tetragonal Lu₃Ru₂Ni [P4/mmm]
functional: r²SCAN
DOS near E_F (about ±0.4 eV): 0.516 states/eV per atom
arithmetic mean of the Voigt and Reuss shear moduli: 57.84 GPa
polycrystalline Young's modulus (Hill): 150.0 GPa
c11: 227.1 GPa
c12: 74.62 GPa
c13: 71.64 GPa

La2CuZn4Al3 [P-4m2], neutral Cu-on-Al antisite (5-fold site), 30-atom cell
functional: r²SCAN+SOC
DOS near E_F (about ±0.4 eV): 0.493 states/eV per atom

cubic Co₃NiMn₄ [Im-3m]
functional: GGA-PBEsol
DOS near E_F (about ±0.4 eV): 0.882 states/eV per atom
spin polarisation in the vicinity of the Fermi level: 47.69 %
largest on-site spin moment: 2.975 μ_B

tetragonal LaCuAuGe₂ [I-4m2], neutral interstitial lanthanum (Laᵢ), 25-atom cell
functional: r²SCAN
DOS near E_F (about ±0.4 eV): 0.304 states/eV per atom